Simulation summary

Compound & Space group & System & Theory & Result \\
\hline
CaNaAuGeS4 & #5 & (010) plane strained biaxially by -1.5% & sX-LDA & computed Eg^dir 2.468 eV \\
MgZrCo2 & #225 & +4.5% biaxial strain parallel to (110), zero out-of-plane strain & GGA-PBEsol & density of states within about 0.2 eV of the Fermi energy 0.491 states/eV per atom; ⟨vF⟩ 2.977 10⁵ m/s; elastic strain energy 52.67 meV atom⁻¹; mean in-plane stress (negative in compression) 12.08 GPa \\